Within optB86b-vdW, BaPdTe2 in Cmcm is found to have a net moment of 0.00 μB/atom.
Within r2SCAN+rVV10, calcium nitride fluoride in #166 is found to have a volume of 15.1 Å³/atom.
Within DFT-HSE06, Cs2LiTaS4 (cesium lithium tantalum sulfide) in #70 is found to have a volume of 33.6 Å³/atom.
Within optB86b-vdW, Zr2BCl2 in P-3m1 is found to have an energy of formation of -1.56 eV/atom.
Experiment gives AgAsSe2 (rocksalt (B1), Fm-3m) a band gap of 0.9 eV. Within DFT-HSE06, AgAsSe2 in R-3m is found to have a calculated band gap of 0.36 eV.
Sr2AgPI2 in #194 was studied in DFT-r2SCAN, where its density equals 4.59 g/cm³, its energy above competing phases equals 30 meV/atom and its cohesive energy equals 3.46 eV/atom.
sodium fluoborate in #121 was studied in r2SCAN, for one domain at 0 K, where its size of the longitudinal piezoelectric coefficient d along c equals 0.0 pC/N.
Within DFT-r2SCAN, LiMg4Au5Ge5 (lithium magnesium gold germanide) in #82 is found to have a least plasma energy over polarisations of 5.98 eV, a share of sunlight that a flat surface absorbs of 32 %, a plasmonic quality −ε1/ε2 at 633 nm of 1.82, a reflectance at 633 nm of 76 %, a transmittance of daylight through a film 10 nm thick of 63 % and a contrast of the reflectance between polarisations at 633 nm of 1 points.
Within r2SCAN+rVV10, Nb2O3Br4 in #5 is found to have a density-of-states mass of the electrons of 13.99 mₑ, an electron mass in the lightest direction of 4.55 mₑ, an electron mass in the heaviest direction of 17.89 mₑ, an electrons' distance to the next band at their edge of 0.76 eV, a density-of-states mass of the holes of 4.16 mₑ and a hole mass in the lightest direction of 0.90 mₑ.
Ba2CaBr6 (barium calcium bromide) in #189 was studied in DFT-r2SCAN, where its electronic permittivity equals 3.65.
intermetallic VTc in #221 was studied in r2SCAN, from the Fermi surface, where its mean plasma frequency equals 5.44 eV.
Measurements on CaCl2 (Pnnm) find a band gap of 10.5 eV (single crystal, XPS and quantum yield). CaCl2 in Pbcn was studied in GW (G0W0@r2SCAN), where its calculated band gap equals 8.97 eV.
YRuSiH in #129 was studied in DFT-r2SCAN, where its energy of formation equals -0.85 eV/atom.
Within linear response in PBEsol, Th2Pb in I4/mcm is found to have an electron-phonon coupling λ of 0.35.
KTa(PO4)2 in C2/m was studied in r2SCAN+rVV10, where its density equals 3.93 g/cm³, its energy above competing phases equals -5 meV/atom and its cohesive energy equals 5.96 eV/atom.
Within DFT-r2SCAN, TaO2Cl in Cmcm is found to have an electronic permittivity of 4.01, a lowest optical vibration of -41 cm⁻¹, a highest vibration at Γ, with the longitudinal shift of 888 cm⁻¹, a largest principal refractive index of 2.22 and a largest principal Born charge of Ta of 9.95 e.
CuNi2O4 (copper nickel oxide) in #10 was studied in DFT-r2SCAN, where its largest atomic moment equals 1.50 μB and its magnetisation equals 0.00 T.
Li2ThN2 (lithium thorium nitride) in #164 was studied in TASK, where its calculated excess of the least direct gap over the band gap in TASK equals 0.17 eV.
Within linear response in PBEsol, LuPd2CdSb2 (lutetium palladium cadmium antimonide) in #115 is found to have an electron-phonon coupling λ of 0.24.
Measurements on YbAl2 (Fd-3m) find a bulk modulus of 47.5 GPa (approximate, from reported compressibility). ytterbium dialuminide in #227 was studied in PBEsol, Reuss's bound at 300 K, where its Reuss bulk modulus at 300 K by PBEsol equals 66 GPa.
intermetallic Mg2Ir3Al in #194 was studied in DFT-r2SCAN, where its volume equals 15.9 Å³/atom.
As measured, SnSe (Pnma) has a refractive index of 3.8 (at 589 nm). Within r2SCAN with independent particles and G0W0's gap, at long wavelengths, α-tin(II) selenide is found to have a long-wave birefringence by independent particles of 0.484 and a long-wave refractive index by independent particles of 4.20.
AcAl2H (actinium aluminum hydride) in #156 was studied in DFT-r2SCAN, where its volume equals 20.8 Å³/atom.
Within r2SCAN+D4, GeTe3I2 in #164 is found to have an energy of formation of -0.10 eV/atom.
Cs2BiAuBr6 in Fm-3m was studied in r2SCAN+rVV10, where its mean electron mass equals 0.23 m_e.
Within DD-r2SCANH with spin-orbit coupling, α-zinc dichloride is found to have an excess of the least direct gap over the band gap by DD-r2SCANH of 0.00 eV.
ZrFe2Si2 (zirconium iron silicide) in #139 was studied in DFT-PBE, where its density equals 6.23 g/cm³, its energy above competing phases equals 8 meV/atom, its cohesive energy equals 5.69 eV/atom and its states at Fermi level equals 0.72 per eV per atom.
BaSn3S4 in R3m was studied in DD-RSH-CAM with spin-orbit coupling, where its calculated excess of the least direct gap over the band gap by DD-RSH-CAM equals 0.00 eV.
Within r2SCAN+rVV10 with independent particles and HSE06's gap, at 589 nm, SrSbF5 in #57 is found to have a birefringence at 589 nm, if that lies below the direct gap of 0.049 and a refractive index at 589 nm, if that lies below the direct gap of 1.64.
Within r2SCAN with spin-orbit coupling, TlCoO2 (thallium cobalt oxide) in #11 is found to have an inversion energy by r2SCAN (negative if inverted) of 0.92 eV.
Within DFT-r2SCAN, Mg2TaN3 in C2/m is found to have an energy of formation of -1.32 eV/atom.
CsCuO in Cmcm was studied in DFT-r2SCAN, where its calculated Kane energy of the transition across the least direct gap equals 0.70 eV.